{"formula": "CsCaInBr₆", "sg": "P312, #149", "xc": "r2SCAN+D4", "calculated smallest direct gap [eV]": 3.452}
{"formula": "ordered CdGe₀.₅Si₀.₅P₂", "sg": "I-4, #82", "xc": "HSE06", "calculated widest gap near the Fermi level [eV]": 2.088, "calculated gap between filled and empty levels [eV]": 2.088}